the reaction Ta((CH3)3CN)(N(CH3)2)(NH)* + H* → Ta((CH3)3CN)(NH)* + HN(CH3)2* on N-terminated ε-TaN(10-11) | optB88-vdW//rev-vdW-DF2 (remark: this method puts whole depositions too far uphill) | reaction energy (each species adsorbed separately): 1.18 eV
adsorbed H2 on Rh(211) with preadsorbed CH2CHCH2 at 2.8 per nm², 1.07 nm² cell | r2SCAN+rVV10//rev-vdW-DF2 (remark: the same calculation in rev-vdW-DF2 missed its lab check on clean surfaces; an adsorbed state may be short-lived; it may split as it lands; the slab's lower magnetic state isn't used) | adsorption energy (negative if bound): -0.49 eV | change in adsorption energy from the clean surface (positive if weaker): 0.26 eV
V at the Cu/TiN coincidence phase boundary with (111) planes facing each other and N-terminated TiN, one solute atom per 0.66 nm², matched at 4:3 surface cells, rotated by 30°, TiN strained by -2.4% and -2.4% | r²SCAN (remark: this method missed its lab check; an idealized interface, with no sites tried inside the TiN; the two sides sheared, so it depends on the coverage) | Rice-Wang change in the work of separation per solute atom (negative if embrittling) (solute on the TiN fracture surface): -1.44 eV | change in the work of separation per area (solute on the TiN fracture surface): -0.35 J/m²
SiH2I2 adsorbed on bare Ta(110), coverage 0.81 per nm², reacted: split into SiH (on Ta), H (on Ta) and 2 × I (on Ta), 1 Si-H and 2 I-Si bonds opened | r2SCAN+rVV10 (remark: this method missed its lab check) | reactive adsorption energy from the gas (negative if exothermic): -7.63 eV
V_N + H near the Al2O3/GaN(0001) interface, 1.5 Å into the GaN from interface 1, the Ga face, (0001), of GaN against Al2O3 | HSE (remark: one site in one model; the passivant doesn't stay bonded at the defect; its depth differs with its charge) | net spin moment (charge state +3): 1 μB | length of the H atom's shortest bond, to O (charge state +3): 0.967 Å | intrinsic atomic orbital (IAO) charge of the H atom (charge state +3): 0.40 e | largest Hirshfeld spin of one atom, on Ga (charge state +3): 0.33 μB
4H-SiC, Ta(Si), 4H polytype, charge 0, spin 1/2, on the quasi-cubic site of Si, about C1 symmetry, nucleus: Ta with 5 C at 2.02 to 2.92 Å, part of the defect and with the most spin | HSE (remark: transition-metal guests' couplings missed their lab check; not fully relaxed; much of the isotropic part may be the PAW potential's error; the PAW potential made test molecules' isotropic parts too large; the orbital term is left out, and may be large; the isotropic part lacks core polarization; in a test radical the isotropic part was over 25% off the all-electron value) | principal ¹⁸¹Ta hyperfine value (smallest in size): -138 MHz | principal ¹⁸¹Ta hyperfine value (middle in size): -211 MHz | principal ¹⁸¹Ta hyperfine value (largest in size): -315 MHz
perovskite BaTiO3 with 2 K for Ba and 2 Nb for Ti per 8 formula units, one quasi-random cell, stress-free, space group Cm, pseudocubic axes a ≤ b ≤ c | r2SCAN+rVV10 (remark: this method missed its lab check; the cell is polar, so this may be a frozen ferroelectric's response) | soft-mode frequency along a: 90 cm-1 | soft-mode frequency along b: 90 cm-1 | soft-mode frequency along c: 126 cm-1 | soft-mode share of the ionic permittivity along a: 0.28 | soft-mode share of the ionic permittivity along b: 0.28 | soft-mode share of the ionic permittivity along c: 0.13
Al7BN8 in Cm, no. 8, Pb(B), an ordered alloy | G0W0 from r2SCAN + r2SCAN relaxation energies (remark: spin-orbit coupling matters here, and is left out; a charge may not be stable; the host's gap may be too narrow; not converged with the cell's size; not checked against measurements) | transition level above valence band (+1/0): 3.07 eV | transition level above valence band (0/-1): 3.15 eV
the reaction Zn(C2H5)2* → Zn(C2H5)* + C2H5* on Ru(0001) precovered with 15.7 Zn per nm², 1.02 nm² cell | rev-vdW-DF2 (remark: this method missed its lab check on clean surfaces' barriers) | activation barrier from the adsorbed reactant: 0.13 eV | energy of the transition state relative to the gas-phase reactant: -0.36 eV
reactant complex (RC) for RuCl4 + (CH3)2NNH2 → Ru(CH3N(CH3)NH)Cl3 + HCl (protolysis, gas phase), singlet | ωB97X-D3(BJ) (remark: a ground state's spin is unsure) | entropy at 298 K and 1 bar relative to the separated reactants: -187.5 J/(mol K)
MgO(111) (hydroxylated, bridging OH: 13.1 nm⁻²), surface O atom (bonded to W of the adsorbate; accepting an H bond from O; 2.6 Å above the adsorbate-free surface's top heavy atom) beside reacted WF6 (split into F5OW (with O from the slab, with no bond to the surface) and F (on Mg)), coverage 1.09 per nm² | HSE06 ΔSCF on r2SCAN+rVV10 geometries (remark: its lab check passed, but had no case like this; other products may be lower) | core-level O 1s binding energy (from the vacuum level of the adsorbate-free surface, calibrated to one measured line): 534.27 eV | core-level O 1s binding-energy shift (relative to the substrate's own line): 2.19 eV
InGaZnO4 in P2/m, Li on Zn's site next to interstitial F, with its cations ordered, net spin 4 μB at charge +2 and 3 μB at charge +1 | HISS (remark: the same atoms are lower as another defect; this method missed its lab check) | transition level above valence band (+2/+1): 0.53 eV | transition level below conduction band (+2/+1): 3.52 eV
wurtzite ZnO in P63mc, Cu on Zn's site next to a vacancy of O, charge 0, spin 1/2, about Cs symmetry, nucleus: Zn with 3 O at 2.00 to 2.01 Å, 2.99 Å from the atom with the most spin | PBEsol on HSE06 geometries (remark: this charge is never the stable one; not a gapped ground state in this method) | quadrupole coupling eQVzz/h of ⁶⁷Zn: 11.0 MHz | net spin on the atom (in its Voronoi cell): 0.039 electrons
H_i defect in amorphous In-Al-Zn oxide, cation ratio In:Al:Zn = 3:1:2, mean over 7 sites with 3 In around the hydroxyl's O | HSE (remark: a learned potential made the glass; not checked against measurements) | lowest single-hop barrier (charge +1, the proton moves to another O): 0.64 eV
C-type (bixbyite) Y2O3(111) without adsorbates, surface Y atom (bonded to 5 O, and to O of the adsorbate; 0.8 Å below the adsorbate-free surface's top heavy atom) beside reacted hexafluoroacetylacetone (enol) (split into C5HF6O2 (on Y) and H (on O)), coverage 0.52 per nm² | r2SCAN+rVV10 (remark: other products may be lower) | shortest bond length Y-O: 2.20 Å | longest bond length Y-O: 2.40 Å | bond length Y-O (to the adsorbate): 2.71 Å
a shorted capacitor of tetragonal (P4mm) PbTiO3 (001) between RuO2-ended SrRuO3(001) electrodes, 17 cation planes thick, ending in PbO, cubic perovskite SrRuO3 strained to fit the film, abrupt single-domain model, with Ca in place of all the outermost cations at its top interface, polarized toward the top interface | r2SCAN+rVV10 (remark: not checked against measurements) | out-of-plane strain in the film's middle (relative to the bulk at the same in-plane lattice): -3.1 % | mean out-of-plane polar cation-anion offset in the bulk: 0.41 Å
gas-phase SiHCl3 activation by Pt(CH2CHCH2)2 through oxidative addition to yield PtH(CH2CHCH2)2(SiCl3) | r2SCAN-D4//ωB97X-D3(BJ) (remark: the same calculation in ωB97M-V missed its lab check on transition metals' reaction enthalpies) | reaction enthalpy at 298 K: -53.2 kJ/mol
α-cristobalite SiO2(101) surface with 4.9 single silanol groups per nm², band of the Ge-O stretch of OH bonded to Ge (mixed with the Ge-O stretch of O bonded to Ge and Hf; the higher in wavenumber of 2 such; one mode per cell) at the reacting site after the step Ge-O-H* + Hf(NMe2)4 → Ge-O-Hf(NMe2)3* + HNMe2 (earlier: GeCl4 binds at O-H and loses Cl as HCl, then H2O replaces the grafted group's Cl with OH, releasing HCl (three times)), 1.6 nm² cell | GGA-PBEsol (remark: the product may have lower forms) | mean length of the stretching bonds: 1.738 Å
AlTi in P4/mmm, no. 123, unsupported nanowire of diameter 1.28 nm with its axis along [100], made, indices of the four-atom cell, 32 atoms per repeat, as Al16Ti16 | PBEsol on rescaled r2SCAN geometries | density of states at the Fermi level: 0.903 states/(eV atom)
(In, F) co-substituted perovskite BaTiO3 (1 In on Ti sites and 1 F on O sites per 8 formula units), lowest arrangement found, stress-free, space group P1, pseudocubic axes a ≤ b ≤ c | LDA (remark: not checked against measurements) | lattice constant a: 3.964 Å | lattice constant b: 3.983 Å | lattice constant c: 4.002 Å | volume per formula unit: 63.19 Å³ | mean bond angle at the anions that join octahedra: 173.8 degrees | largest deviation of a cell angle from 90°: 0.1 degrees
beta-Ga2O3, K(Ga), on the Ga site with 6 O neighbours at a mean 2.00 Å, net spin 1 μB at charge -1 and 0 μB at charge -2 | HSE (remark: one charge is never the lowest (negative U); the carrier changes its orbital on the way; the host also self-traps holes; such barriers missed their lab check, and real ones can be far lower) | Marcus capture barrier (hole capture at charge -2): 0.04 eV
Au in Fm-3m, Ir on Au's site at the coherent twin boundary on (111) | r2SCAN (VASP) (remark: this method missed its lab check) | change in the fault energy per 1% of sites (estimated for a dilute random solution): 2.4 mJ/m²
Al2SiO5 on (0001) GaN, N atom (bonded to 1 Ge at 1.90 Å and 3 Ga at 1.98 to 2.00 Å; bonded to the added Ge; 1.5 Å into the GaN from the interface at the Ga face (0001) of GaN) at a Ga dangling bond (backed by three N) with Ge in place of the Ga (charge +1; spin moment 1 μB; 0.9 Å into the GaN from the interface at the Ga face (0001) of GaN) in a stack | HSE06 ΔSCF (remark: atoms' shifts narrowly missed their lab check; one small model of the interface; the mean of any spin-split line) | core-level N 1s binding-energy shift (relative to the same atom without the defect): 0.96 eV
free-standing (011) slab of polar orthorhombic (Pca21) ZrO2 with 12 cation layers, polar axis c, bare | r2SCAN+rVV10 (remark: not checked against measurements; it may have no barrier to the lower form; only metastable) | effective coordination number in cation layer 1 (counted from the polarization's positive face): 4.7 | effective coordination number in cation layer 2 (counted from the polarization's positive face): 5.9 | effective coordination number in cation layer 3 (counted from the polarization's positive face): 6.7 | effective coordination number in cation layer 4 (counted from the polarization's positive face): 6.8 | effective coordination number in cation layer 5 (counted from the polarization's positive face): 6.5 | effective coordination number in cation layer 6 (counted from the polarization's positive face): 6.4